With r²SCAN with HSE06 band edges, we obtain for the YCu$_{2}$/GaSb(110) interface (remark: this method failed its lab check) an n-type barrier height of 0.09 eV and a p-type barrier height of 0.45 eV. With r²SCAN+rVV10 with HSE06 band edges, we obtain for cubic Sc$_{2}$O$_{3}$(100) covered by tetragonal W$_{5}$Si$_{3}$(100) (remark: this method failed a lab check: a barrier's change between two metals on one substrate) an n-type barrier height of 1.46 eV and a p-type barrier height of 4.22 eV.